DFT (r2SCAN) predicts that the (100) facet of In₃BiTe₄ (I4/mmm) (9.4 Å thick) has a mean nearest-neighbour distance of 3.106 Å, a film thickness (nucleus to nucleus) of 6.306 Å and a shortest interatomic contact of 3.029 Å.
BLYP predicts that Ru₂O₅ (C2/c) has a density of electronic states g(E) within roughly 0.4 eV on either side of the Fermi level of 0.632 states/eV per atom.
DFT (LDA) predicts that Sn_Te in 1T-titanium ditelluride (1 of 18 replaced) (remark: doubtful: it includes the strain energy of another functional's geometry) has a substitutional energy of 1.4 eV.
PET-OMat-S (machine-learned potential) gives neutral V_Sb in InSbTe₂ (P4/mmm) (32-atom cell, chemical potentials of the pure elements) an E_f of -0.6 eV.
DFT (PBEsol) predicts that Fe_Pt in fluorite-type platinum dialuminide (Fm3̄m) (1 of 16 replaced) has a density of electronic states g(E) within roughly 0.4 eV on either side of the Fermi level of 0.422 states/eV per atom, a spin polarization around the Fermi energy of -2.92 % and a highest spin magnetic moment among all atomic sites of 0.946 μB.
DFT (PBEsol) predicts that the (010) facet of Cu₂Ni₃Sn₂ (Cm) (9.7 Å thick) has a density of electronic states g(E) within roughly 0.2 eV on either side of the Fermi level of 0.704 states/eV per atom.
DFT (r2SCAN) gives a neutral U-on-Pt antisite (next to 3 Al and 6 U) in UPtAl (P-62m) (27-atom cell, from the pure elements) (remark: doubtful: it includes the strain energy of another functional's geometry) an E_f of 3.3 eV.
MS-B86bl gives the (100) surface of AuCuIn (I4mm) (8.5 Å film) a theoretical E_g of 0.0 eV.
DFT (PBEsol) gives chromium aluminum carbide (Cr₂AlC) (R3̄m) a lattice parameter a of 2.809 Å and a length of lattice vector c of 19.26 Å.
HISS+SOC predicts that neutral V_S (3-fold site) in a sheet of Sb₂STe₂ (40 atoms per supercell) (remark: doubtful: the cells may differ in a second way, such as a distortion that only some of them made, so their differences needn't come from the stated change) has a theoretical largest eigenvalue gap in the neighborhood of the Fermi level of 1.425 eV and a theoretical HOMO-LUMO energy gap ΔE_HL of 1.425 eV.
HISS gives OsGa₂ (Fddd) a theoretical minimum direct band gap of 1.756 eV.
DFT (r2SCAN) gives InGaAl6As6BiSb (Cm) (remark: doubtful: the gap is so narrow that the bands may be inverted) a hole effective mass (harmonic mean over directions) of 0.196 m0.
MACE-MPA-0 (machine-learned potential) predicts that ScPt₄Au (F4̄3m) has a formation energy of -0.6 eV per atom.
MACE-MPA-0 (machine-learned potential) predicts that the (100) facet of SrCo₂PAs (I4mm) (5.7 Å thick) has a specific surface energy of 1.3 J m-2.
SCAN predicts that B_C in Cr₂₃C₆ (Fm3̄m) (1 of 6 replaced) (remark: doubtful: it includes the strain energy of another functional's geometry) has a substitutional energy of -0.2 eV.
DFT (PBEsol) predicts that the (101) facet of Sr₂Ag (I4/mcm) (13.2 Å thick) has a density of electronic states g(E) within roughly 0.2 eV on either side of the Fermi level of 0.806 states/eV per atom.
DFT (r2SCAN) gives Pb substituting for In in InAu2Sb (Pmmn) (25% Pb) a lattice parameter a of 4.456 Å, a length of lattice vector b of 5.577 Å, a length of lattice vector c of 7.519 Å, an average bond length at the dopant site (6 nearest neighbors) of 2.999 Å and a lattice volume change on a per-atom basis of 1.696 %.
PET-OMat-S (machine-learned potential) gives MgMnIn₄Se₈ (R3m) an average volume per atom of 27 A^3/atom.
DFT (r2SCAN) predicts that Cl substituting for S in Zn4STe3 (I-42m) (1 in 4) has a lattice parameter a of 5.986 Å, a length of lattice vector c of 11.87 Å, an average bond length at the dopant site (4 nearest neighbors) of 2.607 Å and a lattice volume change on a per-atom basis of 2.103 %.
DFT (PBEsol) predicts that Si substituting for Ge in Ca3Ru4Ge4 (I-43m) (1 in 12) has a substitutional energy of -0.4 eV.
N12 predicts that Mn₆Pt₂PdNi (P4mm) (remark: doubtful) has a density of electronic states g(E) within roughly 0.4 eV on either side of the Fermi level of 1.016 states/eV per atom, a spin polarization around the Fermi energy of -3.20 % and a highest spin magnetic moment among all atomic sites of 3.575 μB.
HSEsol predicts that the (110) facet of Y₂AgSe (Cmcm) (11.7 Å thick) has a theoretical E_g of 0.0 eV.
DFT (PBEsol) gives the (100) facet of K₂TlVSe₄ (I4̄2m) (7.8 Å thick) an ionization energy of 5.6 eV.
DFT (PBEsol) gives Zr₈Bi (I4/mmm) a formation energy of -0.1 eV per atom.